DFT results

Calculations on an Al_Ge-Si_Ge pair in rutile germanium(IV) oxide (charge 0, spin 1/2, about Cs symmetry, nucleus: Si with 6 O at 1.75 to 1.94 Å, part of the defect, 1.94 Å from the atom with the most spin) with DFT-HSE06 yield a local spin population from Voronoi analysis of -0.011 electrons, a PAW-sphere s spin population of the atom of -0.002 electrons, a N_p↑ − N_p↓ in the atom's PAW sphere of -0.005 electrons and a d contribution to the site's PAW-sphere spin magnetisation of -0.003 electrons.
With DFT-r2SCAN, we obtain for an O atom (bonded to 2 Ga and 1 Zn at 1.86 to 1.97 Å) in In-Ga-Zn oxide (amorphous, 10:1:1 metal atomic ratio) (quenched sample no. 6, free of defects) (remark: such values missed their lab check; a learned potential made the glass) a ¹⁷O quadrupolar coupling constant C_Q of 4.59 MHz and an asymmetry parameter of the nuclear quadrupole interaction of 0.21.
With harmonic transition-state theory on r2SCAN+rVV10//rev-vdW-DF2, we obtain for Al(dmap)I2(ads) → AlI2(ads) + dmap(ads) on Al-terminated Ni2Al3(10-11) (dmap: 1-dimethylamino-2-propoxide) (remark: the same calculation in rev-vdW-DF2 missed its lab check on barriers; the barrier may be far too high, as the path may not begin at the reactant's lowest pose; DFT didn't follow the whole path; further bonds break past the saddle) a lg(k_fwd/s⁻¹) at 200 °C of 4.3, a lg(k_fwd/s⁻¹) at 300 °C of 5.9, a lg(k_fwd/s⁻¹) at 400 °C of 7.0, a log10 k_b (s⁻¹ per site, unit coverages) at 300 °C of 3.7 and a log₁₀ of the surface reaction probability per collision from the gas phase at 300 °C of 0.0.
Calculations on the dissociation of SiF4* into SiF3* and F* on the Si-terminated (112) surface of tetragonal WSi2 precovered with 14.5 Si/nm² (surface cell area 1.24 nm²) with r2SCAN+rVV10//rev-vdW-DF2 (remark: not checked against measurements; an adsorbed state may be short-lived; the surface itself rearranges; the search may have missed a lower arrangement of the layer) yield an energy change of the surface reaction, each species adsorbed on its own of -1.05 eV.